First-principles data

At the r2SCAN level, rhombohedral La2ON in R-3m, #166 shows a compression modulus of 132 GPa.
According to r2SCAN, orthorhombic Ta3SiC in Cmcm, #63 has a compression modulus of 256 GPa.